Q: What does r2SCAN + SOC give for electrons in K2H7P3O9 (P-1)?
A: The Seebeck coefficient at 600 K (doping 1e+18 per cm³) is -719 μV/K, the Seebeck coefficient at 600 K (doping 1e+19 per cm³) is -521 μV/K, the Seebeck coefficient at 600 K (doping 1e+20 per cm³) is -322 μV/K and the Seebeck coefficient at 600 K (doping 1e+21 per cm³) is -116 μV/K.